When a C atom (in C2H6N; bonded to 3 H and N; one of 2 alike) of the adsorbed product of the step Ta(NMe2)5 → Ta(NMe2)4* + NMe2* on pristine W(110) (coverage 0.88 per nm²) is calculated with r2SCAN ΔSCF on r2SCAN+rVV10 geometries (remark: not checked against measurements; the product may have lower forms), the C 1s binding energy plus the adsorbate-free surface's work function, minus the 1s binding energy of C bonded to 3 H and N in gas-phase Ta(NMe2)5 is -0.18 eV, the initial-state part of the C 1s shift (relative to C bonded to 3 H and N in gaseous Ta(NMe2)5, after adding the adsorbate-free surface's work function) is 2.10 eV and the final-state (screening) part of the C 1s shift (relative to C bonded to 3 H and N in gaseous Ta(NMe2)5, after adding the adsorbate-free surface's work function) is -2.28 eV. We ran PBEsol ΔSCF on r2SCAN+rVV10 geometries on a C atom (in C6H18HfN3; bonded to 3 H and N; one of 6 alike) of the adsorbed product of the step N-H* + Hf(NMe2)4 → N-Hf(NMe2)3* + HNMe2 on GaN (10-10) face with all top gallium sites singly occupied by NH2 and all top nitrogen sites singly occupied by hydrogen (coverage 1.01 per nm²) (remark: not checked against measurements; the product may have lower forms) and found that its C 1s binding-energy shift relative to gas-phase Hf(NMe2)4 (C bonded to 3 H and N), averaged over 8 atoms of this kind is -1.55 eV. We ran r2SCAN ΔSCF on a titanium–fluorine defect pair (Ti_{Si}–F_{C}) in 4H-SiC [P6_3mc] (4H polytype, charge +1, on the C site with 4 Si at 1.88 to 1.90 Å and the Si site with 4 C at 1.88 to 1.89 Å, atom: C with 3 Si at 1.86 to 1.88 Å and 1 Ti at 1.98 Å, 2.0 Å from the defect) (remark: such values missed their lab check) and found that its C 1s BE shift referenced to the same crystallographic site in the pristine host is -0.07 eV, its C 1s core-level shift with respect to the site-averaged pristine bulk value is -0.10 eV, its initial-state contribution to the C 1s core-level shift relative to the same site in the perfect crystal is 0.13 eV and its final-state relaxation contribution to the C 1s BE shift from the perfect-lattice value at the same site is -0.20 eV. We ran r2SCAN ΔSCF on r2SCAN+rVV10 geometries on a C atom (in C4H10AlO; bonded to 2 H, O and C) of the adsorbed product of the step O-AlEt2* + H2O2 → O-AlEt(OEt)* + H2O (earlier: AlEt3 monomer binds at O-H and loses Et as C2H6) on hydroxylated α-Al2O3(0001), with 15.3 bridging OH per nm² (coverage 0.73 per nm²) (remark: not checked against measurements; the product may have lower forms) and found that its C 1s chemical shift ΔE_b against C with 3 H and one C as neighbours in a free triethylaluminium (TEAl) molecule is 0.15 eV, its initial-state C 1s core-level binding-energy shift (reference: C bonded to 3 H and C in gaseous AlEt3) is 0.89 eV and its final-state relaxation contribution to the C 1s core-level binding-energy shift vs. gaseous AlEt3 (C bonded to 3 H and C) is -0.74 eV. When a C atom (in a molecule with no bond to the surface; bonded to 2 N) of intact adsorbed 1,3-dimethylimidazol-2-ylidene on trimethylsilylated α-cristobalite SiO2(101) (2.4 OSiMe3/nm², 2.4 OH/nm²) (coverage 0.61 per nm²) is calculated with r2SCAN ΔSCF on r2SCAN+rVV10 geometries (remark: not checked against measurements; one of several forms of this termination), the core-level shift ΔE_B of C 1s referenced to C bonded to 2 N in isolated IMe molecules is 0.23 eV, the initial-state part of the C 1s shift (relative to C bonded to 2 N in gaseous IMe) is 1.09 eV and the final-state (screening) part of the C 1s shift (relative to C bonded to 2 N in gaseous IMe) is -0.86 eV. When a C atom (bonded to 2 O and C) of intact adsorbed EtCOOH on O-covered Ir(111) (0.25 ML, fcc sites, 2×2) (coverage 0.98 per nm²) is calculated with r2SCAN ΔSCF on r2SCAN+rVV10 geometries (remark: not checked against measurements; at best metastable, as a reacted form is lower), the ΔBE (C 1s, adsorbate-free surface WF added) vs. C bonded to 2 O and C in EtCOOH gas is -1.62 eV, the initial-state part of the C 1s shift (relative to C bonded to 2 O and C in gaseous EtCOOH, after adding the adsorbate-free surface's work function) is 1.87 eV and the final-state (screening) part of the C 1s shift (relative to C bonded to 2 O and C in gaseous EtCOOH, after adding the adsorbate-free surface's work function) is -3.49 eV. We ran PBEsol ΔSCF on r2SCAN+rVV10 geometries on a C atom (bonded to H, 2 C and Co; one of 5 alike) of intact adsorbed CoCp(CO)2 on bare Ge(100), with buckled dimers (p(2×2)) (coverage 0.78 per nm²) (remark: not checked against measurements; less sure, as electrons probably drifted into a level that the hole pulls down) and found that its core-level C 1s binding-energy shift (relative to C bonded to H, 2 C and Co in gaseous CoCp(CO)2) is -0.59 eV. When a C atom (in C9H17HfN2; bonded to 3 H and N; 2.7 Å above the adsorbate-free surface's top heavy atom; one of 2 alike) of reacted HfCp(NMe2)3 (split into C9H17HfN2 (on Al and N) and C2H6N (on Al)) on bare AlN (10-10) substrate (coverage 0.59 per nm²) is calculated with r2SCAN ΔSCF on r2SCAN+rVV10 geometries (remark: not checked against measurements; other products may be lower), the XPS C 1s chemical shift referenced to C bonded to 3 H and one N in gaseous tris(dimethylamido)cyclopentadienylhafnium is -0.38 eV, the initial-state C 1s binding-energy shift vs. C bound to 3 H and N in gas-phase CpHf(NMe2)3 is 0.67 eV and the final-state (relaxation) contribution to the C 1s binding-energy shift vs C bound to 3 H and one N in gaseous CpHf(NMe2)3 is -1.05 eV.